amorphous SiO2 surface with OH at an areal density of 4.1 nm⁻², Sn atom (in C6H18N3Sn; bonded to 3 N, and to O of the surface) of the adsorbed product of the step O-H* + Sn(NMe2)4 → O-Sn(NMe2)3* + HNMe2, adsorbate coverage of 0.69 per nm² | PBEsol ΔSCF on r²SCAN+rVV10 geometries (remark: not checked against measurements; one small patch, and a learned potential made the glass; the surface is metastable, as it has a lower form; the product may have lower forms) | chemical shift of the Sn 3d5/2 binding energy relative to Sn bonded to 4 N in gaseous Sn(NMe2)4 1.08 eV
(010)-oriented β-Ga2O3 with a hydroxylated surface (terminal OH: 5.8 × 10¹⁴ cm⁻², bridging OH: 5.8 × 10¹⁴ cm⁻²), Sn atom (in C4H13N2OSn; bonded to 2 N and O, and to 3 O of the surface) of the adsorbed product of the step O-Sn(NMe2)3* + H2O → O-Sn(NMe2)2(OH)* + HNMe2 (earlier: Sn(NMe2)4 binds at O-H and loses NMe2 as HNMe2), adsorbate coverage of 0.73 per nm² | r²SCAN ΔSCF on r²SCAN+rVV10 geometries (remark: not checked against measurements; the product may have lower forms) | chemical shift of the Sn 3d5/2 binding energy relative to Sn bonded to 4 N in gaseous Sn(NMe2)4 0.20 eV | initial-state part of the Sn 3d5/2 shift (relative to Sn bonded to 4 N in gaseous Sn(NMe2)4) 0.93 eV | final-state (screening) part of the Sn 3d5/2 shift (relative to Sn bonded to 4 N in gaseous Sn(NMe2)4) -0.73 eV